hydroxylated α-cristobalite SiO2(101) (single silanols, 4.9 OH/nm²), band of the O-H stretch of OH bonded to Si (one mode per cell) at the reacting site after the step O-HfBr3* + H → O-HfBr2* + HBr (earlier: HfBr4 binds at O-H and loses Br as HBr), lateral cell size 1.6 nm² / r2SCAN+rVV10 (remark: the product may have lower forms) / bond length averaged over the stretching bonds: 0.961 Å / Cartesian force constant of the bonded pair projected onto the bond axis: 50.0 eV/Å²